compound; symmetry; system; theory; remark; WF [eV]
Mg2AuAg; -; film, in (110) orientation,, thickness ≈ 9 Å, Pd substituted for the outermost Ag; HSEsol; doubtful: the k-mesh, or the interpolation on it, may be too coarse; 4.09
Pd3Ag; Pm-3m; (111) surface, 6.8 Å film; r2SCAN+SOC; -; 5.06
Zr2O; P-3m1; (11-20) face, film thickness 6.5 Å; MS-PBEl; -; 2.75
Ca2RuSi2; C2/m; (010) surface, 8.5 Å film; optPBE-vdW; -; 3.58
Co2PdNi; P-6m2; (11-20) face, film thickness 6.4 Å; r2SCAN; -; 4.45
Y2HfGa2; -; film, in (100) orientation,, thickness ≈ 14 Å, indices referred to the ordered cell, Pb substituted for the outermost Ga; PBEsol; -; 3.52
Mn2ZnGa; Fm-3m; (110) face, film thickness 8.3 Å; r2SCAN+rVV10; -; 4.35
La4N2O; -; film, in (11-20) orientation,, thickness ≈ 9 Å, indices referred to the ordered cell, Gd substituted for the outermost La; HSE06; -; 2.62
Au3Ag2; I4/mmm; (110) surface, 4.0 Å film; r2SCAN+SOC; doubtful; 4.99
Co2Pt; I41/amd; (001) face, film thickness 5.5 Å; r2SCAN; -; 4.95
TaNiGa; P-62m; (10-10) face, film thickness 10.9 Å; HISS; -; 4.36
IST; P-3m1; (10-10) face, film thickness 14.9 Å; PBEsol; -; 4.40
W4Mo2C3; Cm; (010) face, film thickness 4.5 Å; r2SCAN; -; 4.32
Ni2SeTe2; P-1; (001) face, film thickness 9.9 Å; HSE06; -; 4.86
NbGa; I41/amd; (001) face, film thickness 19.7 Å; BLYP; -; 3.67
Y6PdBi2; P-62m; (10-10) face, film thickness 21.7 Å; r2SCAN; -; 3.03
WMo2S6; -; Sc substituting for W in a sheet, 1 in 4; r2SCAN; -; 6.02
Y3As2Bi; P-3m1; (10-10) face, film thickness 10.7 Å; PBEsol; -; 3.82
YSn3; -; (111) film, about 11 Å thick, with Pb for the outermost Sn; r2SCAN; -; 3.71
WRu2Zn; P4/mmm; (110) face, film thickness 4.3 Å; optB88-vdW; -; 5.03
SrMg4Ga2; Cmmm; (100) face, film thickness 6.8 Å; optB88-vdW; -; 3.74
BaMg2Si2; I4/mmm; (100) surface, 11.5 Å film; PBEsol; -; 3.29
MnGaB; Cmmm; (110) surface, 5.5 Å film; HSEsol; doubtful: the cells may be in different spin or electronic states, so their differences needn't come from the stated change; 4.61
rammelsbergite (NiAs2); Pnnm; (100) surface, 9.5 Å film; r2SCAN; -; 4.86